DFT results

DFT-PBEsol run on YScAlN3 in P3m1, -3% biaxial strain in the (0001) plane finished: G_Hill = 146.8 GPa, Hill-averaged Young's modulus = 366.8 GPa, c11 = 442.3 GPa, c12 = 163.8 GPa, c13 = 118.6 GPa, c33 = 506.4 GPa
DFT (r2SCAN) run on body-centered cubic columbium (remark: doubtful) finished: G_Hill = 26.75 GPa, Hill-averaged Young's modulus = 76.37 GPa, Poisson's ratio from the Hill-averaged bulk and shear moduli = 0.428, vL (polycrystal) = 4.968 km/s, aggregate shear-wave velocity VS = 1.767 km/s, ΘD (elastic) = 228.1 K [lab value: shear modulus 37.2 GPa (293 K), Young's modulus 105 GPa (bcc, 298 K), Poisson's ratio 0.397 (bcc, 298 K), longitudinal speed of sound 5100 m/s (bcc, 293 K), transverse speed of sound 2.11 km/s (ultrasonic), Debye temperature 265 K (calorimetric, Debye fit near T = 0.3 theta)]
DFT-PBEsol run on cristobalite-type boron arsenate finished: G_Hill = 40.97 GPa, Hill-averaged Young's modulus = 97.40 GPa, c11 = 113.2 GPa, c12 = -11.90 GPa, c13 = 44.60 GPa
DFT-PBEsol run on Pb2SnS3 in P-3m1 finished: G_Hill = 33.27 GPa, Hill-averaged Young's modulus = 84.22 GPa, c11 = 102.0 GPa, c12 = 30.87 GPa, c13 = 46.62 GPa, c33 = 86.52 GPa
PET-OMAD-S (machine-learned potential) run on L12 TiPd₃ finished: G_Hill = 96.68 GPa, Hill-averaged Young's modulus = 247.7 GPa, c11 = 285.6 GPa, c12 = 140.2 GPa, c44 = 117.0 GPa, Poisson's ratio from the Hill-averaged bulk and shear moduli = 0.281
DFT-PBEsol run on T2-MgAl2C2 in P-3m1, +0.8% biaxial strain in the (11-20) plane finished: G_Hill = 90.49 GPa, Hill-averaged Young's modulus = 220.8 GPa, strain-induced change in total energy = 1.264 meV/atom, average in-plane normal stress (+ tensile, − compressive) = 2.370 GPa, Poisson's ratio from the Hill-averaged bulk and shear moduli = 0.220
PET-OMAD-S (machine-learned potential) run on NaZnAs in P4/nmm finished: G_Hill = 22.62 GPa, Hill-averaged Young's modulus = 57.06 GPa, c11 = 89.66 GPa, c12 = 17.94 GPa, c13 = 20.43 GPa, c33 = 64.76 GPa
PET-OMAD-S (machine-learned potential) run on Be₂ZnCu₃ in P-3m1 finished: G_Hill = 53.90 GPa, Hill-averaged Young's modulus = 142.7 GPa, maximum phonon frequency at Γ (simulation cell) = 405.8 cm⁻¹, ΔE_mix vs. Pm-3m BeCu and Pm-3m ZnCu = 46.76 meV/atom, Poisson's ratio from the Hill-averaged bulk and shear moduli = 0.323, vL (polycrystal) = 5.353 km/s